KFe2OF5 (P4/mmm) by r2SCAN+U → net spin moment 0.00 μ_B/atom
Y2TaS5 (Pnnm) by r2SCAN+rVV10 → mass density 5.42 g/cc, formation energy ΔE_cp relative to the most competing phases 88 meV/atom, E_coh 5.93 eV per atom
Mn3RuGaSb5 (P3m1) by r2SCAN+rVV10 → formation energy from the elements -0.21 eV per atom
Zr5GaBi (P-6) by r2SCAN → mass density 7.76 g/cc, formation energy ΔE_cp relative to the most competing phases 60 meV/atom, E_coh 5.19 eV per atom, density of states at the Fermi level 0.62 per eV per atom
NaCuO2 (Fd-3m) by HSE06 → formation energy from the elements -0.85 eV per atom
CrSbO3 (R-3) by r2SCAN+U+rVV10 → formation energy from the elements -1.92 eV per atom
Nb3As4 (C2/m) by the learned potential PET-MAD, at its own relaxed structure and not DFT's → MLIP-relaxed volume 19.73 Å3/atom, formation energy ΔE_f with structures relaxed and evaluated by a machine-learned interatomic potential -0.602 eV per atom, machine-learned force field energy above the hull of competing phases at MLFF-optimised geometries 115 meV/atom
SrTiNb2N5 (Pm) by r2SCAN (remark: the magnetic order is undecided) → largest atom-resolved magnetic moment 0.25 Bohr magnetons, magnetic polarization J 0.05 T, Fermi-level spin polarization magnitude 17 %, E(lowest non-FM order) − E(FM) 0.0 meV per magnetic atom
Co2Rh(11-23) (P63/mmc) by r2SCAN → specific surface energy 2.51 J/m2
γ-Ca2SiO4 (Pnma) by r2SCAN → r2SCAN-calculated ε_inf 2.82
Ba3Fe4Pd2As6 (I4/mmm) by r2SCAN → G 30 GPa, E-modulus 78 GPa
MoMnSb2 (P-3m1) by r2SCAN+rVV10 → formation energy from the elements 0.02 eV per atom
FeCoNi4 (Pmmm) by r2SCAN → largest atom-resolved magnetic moment 3.02 Bohr magnetons, magnetic polarization J 1.35 T, Fermi-level spin polarization magnitude 60 %, E(lowest non-FM order) − E(FM) 41 meV per magnetic atom
ordered Ga0.2Al0.8N (Pmmm) by r2SCAN → formation energy from the elements -1.12 eV per atom
Mn2PtN (I-4m2) by r2SCAN → formation energy from the elements -0.52 eV per atom
Cu4SiO6 (C222) by r2SCAN+U (remark: not an altermagnet) → current spin polarization along the optimal direction 0.00 %, maximal altermagnetic spin-splitting energy 0.00 eV, mean altermagnetic band splitting 0.000 eV
Fe2PdS4 (Pmn21) by r2SCAN+rVV10 → net spin moment 0.00 μ_B/atom
Ti3Mo (R-3m) by r2SCAN → formation energy from the elements -0.01 eV per atom
AuAl5Si4 (Amm2) by r2SCAN → calculated energy band gap 0.00 eV
SnMoN2 (P-6m2) by r2SCAN+rVV10 → formation energy from the elements -0.11 eV per atom
LiMnP (P4/nmm) by r2SCAN → formation energy from the elements -0.77 eV per atom
CaHg3As6O18Br2 (P1) by HSE06 → calculated energy band gap 2.84 eV
Co2FeRuS5 (P21) by r2SCAN+rVV10 → mass density 5.53 g/cc, formation energy ΔE_cp relative to the most competing phases 93 meV/atom, E_coh 4.61 eV per atom, density of states at the Fermi level 0.10 per eV per atom
NbV2Pd9 (I4/mmm) by r2SCAN → net spin moment 0.00 μ_B/atom
LaAl(BO3)2 (C2/c) by r2SCAN+rVV10 → net spin moment 0.00 μ_B/atom
Pt3CTe (P-1) by r2SCAN+rVV10 → mass density 13.62 g/cc, formation energy ΔE_cp relative to the most competing phases 82 meV/atom, E_coh 5.78 eV per atom, density of states at the Fermi level 0.73 per eV per atom
ZrCoNi2P (I4/mmm) by r2SCAN+rVV10 → volume per atom 13.0 Å3/atom
KV3Te3 (P-1) by r2SCAN+rVV10 → mass density 5.26 g/cc, formation energy ΔE_cp relative to the most competing phases 16 meV/atom, E_coh 4.01 eV per atom
VMnIn2 (P4/mbm) by r2SCAN → volume per atom 18.6 Å3/atom
CO2-I(210) by r2SCAN+rVV10 → specific surface energy 0.15 J/m2
ZrW2B6 (R-3m) by r2SCAN → calculated energy band gap 0.00 eV
Ti2RuAl (Fm-3m) by PBEsol → net spin moment 0.00 μ_B/atom